Sc$_{2}$IrPd (space group P4/mmm, tetragonal), 193Ir Mössbauer parameters by r2SCAN => quadrupolar splitting for Ir 0.82 mm/s, V$_{zz}$ at the Ir nucleus 5.32 ×10²¹ V/m², EFG asymmetry (Ir) 0.00
Ca3Pd8Au (space group R3m), 197Au Mössbauer spectrum by r2SCAN => quadrupolar splitting for Au -0.24 mm/s, V$_{zz}$ at the Au nucleus -2.31 ×10²¹ V/m², EFG asymmetry (Au) 0.00
CaZrIrO$_{6}$ (space group P$\bar{3}$1c, trigonal), 193Ir Mössbauer parameters by r2SCAN => quadrupolar splitting for Ir 0.11 mm/s, V$_{zz}$ at the Ir nucleus 0.72 ×10²¹ V/m², EFG asymmetry (Ir) 0.26
SrIrIn (space group Pnma, orthorhombic), 193Ir Mössbauer parameters by r2SCAN => quadrupolar splitting for Ir 1.89 mm/s, V$_{zz}$ at the Ir nucleus 10.8 ×10²¹ V/m², EFG asymmetry (Ir) 0.92
KAuHfTe$_{3}$ (space group P2$_{1}$/m, monoclinic), 197Au Mössbauer parameters by r²SCAN+rVV10 => quadrupolar splitting for Au 0.55 mm/s, V$_{zz}$ at the Au nucleus 4.88 ×10²¹ V/m², EFG asymmetry (Au) 0.65
CaRhIrAl$_{2}$ (space group P4/nmm, tetragonal), 193Ir Mössbauer parameters by r2SCAN => quadrupolar splitting for Ir -0.60 mm/s, V$_{zz}$ at the Ir nucleus -3.87 ×10²¹ V/m², EFG asymmetry (Ir) 0.00
CoIrAl$_{2}$ (space group P4/mmm, tetragonal), 193Ir Mössbauer parameters by r2SCAN => quadrupolar splitting for Ir -0.35 mm/s, V$_{zz}$ at the Ir nucleus -2.30 ×10²¹ V/m², EFG asymmetry (Ir) 0.00
La4Au2O9 (space group Pbcn), 197Au Mössbauer spectrum by r2SCAN => quadrupolar splitting for Au 1.29 mm/s, V$_{zz}$ at the Au nucleus 12.0 ×10²¹ V/m², EFG asymmetry (Au) 0.27
Sr$_{2}$TiIrO$_{6}$ (space group C2/m, monoclinic), 193Ir Mössbauer parameters by r2SCAN => quadrupolar splitting for Ir 0.08 mm/s
LuIr$_{2}$ (space group Fd$\bar{3}$m, cubic), 193Ir Mössbauer parameters by r2SCAN => quadrupolar splitting for Ir -3.36 mm/s, V$_{zz}$ at the Ir nucleus -21.8 ×10²¹ V/m², EFG asymmetry (Ir) 0.00
LaNi2Au3 (space group P6/mmm), 197Au Mössbauer spectrum by r2SCAN => quadrupolar splitting for Au -2.62 mm/s, V$_{zz}$ at the Au nucleus -21.5 ×10²¹ V/m², EFG asymmetry (Au) 0.97
Zr$_{4}$AgAuN$_{2}$ (space group Amm2, orthorhombic), 197Au Mössbauer parameters by r2SCAN => quadrupolar splitting for Au 2.75 mm/s, V$_{zz}$ at the Au nucleus 25.9 ×10²¹ V/m², EFG asymmetry (Au) 0.09
Y4AuSe2S (space group P2/m), 197Au Mössbauer spectrum by r2SCAN => quadrupolar splitting for Au 3.14 mm/s, V$_{zz}$ at the Au nucleus 27.2 ×10²¹ V/m², EFG asymmetry (Au) 0.75
PdAu$_{2}$Ga$_{4}$ (space group C2/m, monoclinic), 197Au Mössbauer parameters by r2SCAN => quadrupolar splitting for Au -2.38 mm/s, V$_{zz}$ at the Au nucleus -19.6 ×10²¹ V/m², EFG asymmetry (Au) 0.97
La2Au (space group I4/mcm), 197Au Mössbauer spectrum by r2SCAN => quadrupolar splitting for Au 0.79 mm/s, V$_{zz}$ at the Au nucleus 7.45 ×10²¹ V/m², EFG asymmetry (Au) 0.00
Ca$_{5}$Rh$_{2}$Au (space group I4/mcm, tetragonal), 197Au Mössbauer parameters by r2SCAN => quadrupolar splitting for Au 0.36 mm/s, V$_{zz}$ at the Au nucleus 3.42 ×10²¹ V/m², EFG asymmetry (Au) 0.00
BaAg$_{2}$IrBr$_{8}$ (space group P$\bar{1}$, triclinic), 193Ir Mössbauer parameters by r²SCAN+rVV10 => quadrupolar splitting for Ir -1.19 mm/s, V$_{zz}$ at the Ir nucleus -7.32 ×10²¹ V/m², EFG asymmetry (Ir) 0.56
SrNiAuP (space group P4/nmm, tetragonal), 197Au Mössbauer parameters by r2SCAN => quadrupolar splitting for Au 4.06 mm/s, V$_{zz}$ at the Au nucleus 38.3 ×10²¹ V/m², EFG asymmetry (Au) 0.00
Mg$_{3}$IrSi$_{3}$ (space group C2/m, monoclinic), 193Ir Mössbauer parameters by r2SCAN => quadrupolar splitting for Ir -3.03 mm/s, V$_{zz}$ at the Ir nucleus -18.5 ×10²¹ V/m², EFG asymmetry (Ir) 0.61
Hf2ZrCoIr2Al3 (space group Amm2), 193Ir Mössbauer spectrum by r2SCAN => quadrupolar splitting for Ir 6.63 mm/s, V$_{zz}$ at the Ir nucleus 43.0 ×10²¹ V/m², EFG asymmetry (Ir) 0.04
Ba$_{4}$AuGa (space group P4/mmm, tetragonal), 197Au Mössbauer parameters by r²SCAN+rVV10 => quadrupolar splitting for Au 0.33 mm/s, V$_{zz}$ at the Au nucleus 3.15 ×10²¹ V/m², EFG asymmetry (Au) 0.00
Ba$_{2}$AgAu$_{6}$Ga (space group R$\bar{3}$m, rhombohedral), 197Au Mössbauer parameters by r2SCAN => quadrupolar splitting for Au -2.76 mm/s, V$_{zz}$ at the Au nucleus -25.7 ×10²¹ V/m², EFG asymmetry (Au) 0.30
Ag$_{4}$AuO$_{4}$ (space group I4/m, tetragonal), 197Au Mössbauer parameters by r2SCAN => quadrupolar splitting for Au 1.59 mm/s, V$_{zz}$ at the Au nucleus 14.9 ×10²¹ V/m², EFG asymmetry (Au) 0.00
Pd$_{3}$AuBi (space group P2$_{1}$/m, monoclinic), 197Au Mössbauer parameters by r2SCAN => quadrupolar splitting for Au 0.92 mm/s, V$_{zz}$ at the Au nucleus 7.54 ×10²¹ V/m², EFG asymmetry (Au) 0.99